First-principles data

compound, symmetry, case, theory, typical nearest-neighbour B–B separation [Å], typical shortest B–Si distance for each B atom [Å], typical shortest B–Co distance for each B atom [Å], typical nearest-neighbour Si–Si separation [Å], typical shortest Si–Co distance for each Si atom [Å], typical nearest-neighbour Co–Co separation [Å]
CoSi, P213, "randomly placed B atoms on Si sites, 3.1 per 100 lattice sites, or 6% of the Si sites, begun with parallel moments", PBEsol, 3.59, 2.62, 2.16, 2.69, 2.28, 2.67